Calculated properties

| Compound | Symmetry | System | Method | Remark | Result |
|---|---|---|---|---|---|
| SnZr3O4F6 | Fm-3m | - | DFT-PBEsol | - | E_form -3.39 eV per atom |
| (11-20) WC-type zirconium monosulfide surface | - | 8.6 Å thick film | DFT-PBEsol | - | vacuum work function 3.56 eV |
| FeCoB | Fmmm | (110) surface, 7.1 Å film | DFT (LDA) | - | DOS within ~0.2 eV of E_F 0.811 states/eV per atom; spin polarisation of the electronic states near the Fermi level -34.01 %; largest on-site spin moment 2.792 Bohr magnetons |
| tetragonal Al5P3Sb2 | I-4m2 | - | DFT-PBEsol | doubtful | average ε_∞ 10.18; orientationally averaged refractive index in the long-wavelength limit 3.190 |